First-principles data

LAK gives Hf3NbN4 in Pm-3m a density of states within about 0.2 eV of the Fermi level of 0.392 states/eV per atom. DFT-PBE predicts that Heusler MnRh2Ge in #225 has a density of states within about 0.2 eV of the Fermi level of 0.504 states/eV per atom, a mean Fermi velocity of 3.880 10⁵ m/s, a spin polarisation near the Fermi level of 16.11 % and a largest spin moment on one atom of 3.665 μB. DFT-PBEsol gives Cu3PAs in P-6m2 a density of states within about 0.2 eV of the Fermi level of 0.758 states/eV per atom. r2SCAN+rVV10 predicts that CrB in Cmcm (+2% uniaxial strain along [010], other dimensions held) has a density of states within about 0.2 eV of the Fermi level of 0.625 states/eV per atom, a mean Fermi velocity of 3.512 10⁵ m/s, an energy relative to the unstrained cell of 6.350 meV/atom and a uniaxial stress, positive in tension of 12.13 GPa.